Q: What does r²SCAN give for aluminum nitride in P6₃mc, #186 (wurtzite phase, under uniaxial compressive stress in the [2-1-10] direction) (remark: past the first instability in r2SCAN)?
A: The strain energy at 16% compressive strain is 412.4 meV per atom, the strain energy at 18% compressive strain is 548.7 meV per atom, the strain energy at 20% compressive strain is 713.2 meV per atom, the strain energy at 22% compressive strain is 910.9 meV per atom, the strain energy at 24% compressive strain is 1146.7 meV per atom and the strain energy at 26% compressive strain is 1427.1 meV per atom.

Task: estimate the HSE result for the P–N complex (P_Si–Nᵢ) in 4H-silicon carbide (4H polytype, charge +1, spin 1/2, on the quasi-cubic site of Si, about C1 symmetry, nucleus: Si with 4 C at 1.82 to 1.89 Å, 1.82 Å from the atom with the most spin) (remark: the isotropic part lacks core polarization).
Answer: isotropic hyperfine constant a(²⁹Si) 32.0 MHz and anisotropic part b of the silicon-29 hyperfine interaction (where A∥ = a + 2b) 1.17 MHz

Task: estimate the LAK on r2SCAN geometries result for an O atom (bonded to 2 In and 1 Ga; 3.45 Å from the defect) at interstitial H (charge -1; as a hydroxyl; nearest metals Ga at 2.3 Å, In at 2.6 Å, Ga at 2.7 Å, In at 3.0 Å and Ga at 3.5 Å) in a-InGaO (In:Ga = 2:1) (remark: such values missed their lab check; a learned potential made the glass; it may ionize in a larger cell; metals trap two of the electrons, and in HSE06 such forms are almost never as stable as charge +1; includes a lasting rearrangement of the glass).
Answer: electric quadrupole coupling constant C_Q of the O-17 nucleus -3.93 MHz

Q: What does r²SCAN give for the Li–vacancy complex (Li_Zn–Vac_O) in IGZO in P2/m, #10 (ordered-cation model, ground-state structure for each q) (remark: not checked against measurements)?
A: The Ω_rel for q = +1 with EF at the valence-band maximum is -1.0 Å³, the relaxation volume in charge state +1 with the Fermi level at the conduction band minimum is 2.2 Å³, the sensitivity of the defect formation energy to biaxial tensile strain in the (001) plane, charge state +1, electron chemical potential at the VBM is -6 meV/% and the ∂E_form/∂ε for [100] uniaxial loading with free lateral relaxation, tensile strain positive, charge +1, Fermi energy at the VBM is -14 meV/%.

Task: estimate the HSE06 on r2SCAN geometries result for an O atom (bonded to 3 In and 1 Zn; 3.02 Å from the defect) at an O vacancy holding two H (charge 0; as two H on metals; the missing O was bonded to 2 In and 1 Ga; nearest metals In at 1.8 Å, Ga at 2.1 Å, In at 2.4 Å, Ga at 3.1 Å and Zn at 3.4 Å) in non-crystalline In–Ga–Zn oxide with [In]:[Ga]:[Zn] = 3:1:2 (remark: such values missed their lab check; a learned potential made the glass; includes a lasting rearrangement of the glass).
Answer: electric quadrupole coupling constant C_Q of the O-17 nucleus -2.77 MHz

Q: What does harmonic transition-state theory on r2SCAN+rVV10//rev-vdW-DF2 give for Ta(NH₃)Br(ads) → Ta(NH₃)(ads) + Br(ads) on ε-TaN(10-11) (N termination) (remark: the same calculation in rev-vdW-DF2 missed its lab check on barriers)?
A: The log10 of the forward rate coefficient in s⁻¹ at 200 °C is 9.7, the log10 of the forward rate coefficient in s⁻¹ at 300 °C is 10.3, the log10 of the forward rate coefficient in s⁻¹ at 400 °C is 10.7 and the log10 of the reverse reaction rate per site in s⁻¹ at unit coverages and 300 °C is 10.6.

Q: What does ωB97M-V//ωB97X-D3(BJ) give for the reactant complex for the gas-phase reaction of Si(CH₃)₃(OCH₃) with Si(NH₂)(OSiH₃)₃ to give Si(CH₃)₃(NHSi(OSiH₃)₃) and CH₃OH (singlet; second reactant: a molecular model of an amino group on oxide; surface modeled: silicon oxynitride) (remark: not checked against measurements)?
A: The enthalpy relative to the separated reactants at 298 K is -30.8 kJ/mol.

Task: estimate the ωB97M-V//ωB97X-D3(BJ) result for SiH₂Cl₂ + SiH₂ → SiH₃SiHCl₂ (insertion, gas phase).
Answer: 298 K reaction enthalpy -217.8 kJ/mol, ΔGr at 1 bar and 100 °C -164.4 kJ/mol, ΔGr at 1 bar and 200 °C -149.8 kJ/mol, ΔGr at 1 bar and 300 °C -135.4 kJ/mol and ΔGr at 1 bar and 400 °C -121.1 kJ/mol

Task: estimate the r2SCAN+rVV10 result for the reaction Si3H8(g) → SiH(SiH3)2* + H* (dissociative adsorption) at neighbouring atoms of two dimers in one row (bare Ge and bare Ge) on clean Ge(001)-2×1 (2.56 nm² cell).
Answer: product-state bond length of the newly formed Si–Ge bond 2.38 Å and product-state bond length of the newly formed H–Ge bond 1.54 Å

Task: estimate the r2SCAN+rVV10 result for w-Al₀.₆₇Sc₀.₃₃N:(Be,O) with Be substituting 8.33% of cations and O substituting 8.33% of anions (fully relaxed, single Al₂₈Sc₁₆Be₄N₄₄O₄ SQS).
Answer: average QTAIM atomic charge of Al 2.50 e, average QTAIM atomic charge of Sc 1.90 e, average QTAIM atomic charge of Be 1.73 e, average QTAIM atomic charge of N -2.30 e and average QTAIM atomic charge of O -1.55 e

Task: estimate the ωB97M-V/SMD//B3LYP-D4 result for the aqueous oxidation of the Si-P bond of SiH2(OH)-PH2 (a cluster model of phosphorus-doped silicon) by peracetic acid (stepwise oxidation mechanism, 3 additional explicit waters, etchant concentration 1 mol/L) (remark: this method missed its lab check).
Answer: G_rel (TS4, Si-O formation, 25 °C, zero at separated reactants) -284.7 kJ/mol, Gibbs energy of the fourth intermediate relative to the separated reactants (adduct after the oxidant has split, 25 °C) -301.4 kJ/mol and ΔG of the product complex vs. separated reactants (25 °C) -400.7 kJ/mol

Task: estimate the GGA-PBEsol result for polar orthorhombic ZrO₂ (space group 29) with a cation-site Sn fraction of 6.25% (no applied stress, random alloy modelled by one Zr₃₀Sn₂O₆₄ SQS, single-domain, axis convention: 1 the longest axis, 3 parallel to P on the fluorite-referenced branch) (remark: not checked against measurements).
Answer: piezoelectric coefficient d33 -3.1 pm/V, piezoelectric coefficient d31 -4.7 pm/V, piezoelectric coefficient d32 -2.8 pm/V, piezoelectric coefficient d15 -4.4 pm/V, piezoelectric coefficient d24 8.3 pm/V and effective piezoelectric coefficient d33,f of a clamped film along c -5.30 pm/V

Q: What does HSE06 ΔSCF on r2SCAN+rVV10 geometries give for an I atom (in HfI2; bonded to Hf, and to Hf of the surface; accepting an H bond from O) of the adsorbed product of the step O-H* + O-HfI3* → (O)2HfI2* + HI (earlier: HfI4 binds at O-H and loses I as HI) on hydroxylated monoclinic HfO2(-111), with 2.3 terminal OH and 2.3 bridging OH per nm² (coverage 0.76 per nm²) (remark: its lab check passed, but had no case like this; the product may have lower forms)?
A: The BE(I 3d5/2) relative to E_vac of the surface prior to adsorption (single-line experimental calibration) is 624.11 eV.

Q: What does rev-vdW-DF2 give for the Br-transfer step from adsorbed AlBr₃ to the Mo(110) surface, AlBr₃* → AlBr₂* + Br* (remark: this method missed its lab check; the barrier may be too low, as DFT didn't follow the whole path; no saddle, as the path falls straight to the products; a reactant or product has no intact minimum)?
A: The peak energy of the proposed reaction pathway with respect to the gaseous reactant is -2.86 eV.

Q: What does r2SCAN on r2SCAN+rVV10 geometries give for a surface Ti atom (bonded to 6 O; 1.9 Å below the surface's top heavy atom; one of 8 alike) of bare tetragonal SrTiO3(001), SrO-ended (remark: the real surface's full reconstruction is left out)?
A: The Bader charge on Ti in the ground state is 2.28 e and the Bader charge of Ti with the core hole (hole charge included) is 2.06 e.

Q: What does rev-vdW-DF2//r2SCAN+rVV10 give for the reaction SnCl* + F* + HCl(g) → SnCl2* + HF(g) at a top Sn atom (originally bonded to 5 O and 1 F) on rutile-structured SnO₂(110) after surface fluorination to 9.3 F/nm² (1.29 nm² surface cell) (remark: not checked against measurements; a state may be metastable; sensitive to the slab's thickness)?
A: The reaction energy of the ligand's uptake is 2.01 eV.